Task: estimate the r²SCAN+rVV10 result for the (101) facet of CaPb (P4/mmm) (11.2 Å slab).
Answer: theoretical bandgap 0.00 eV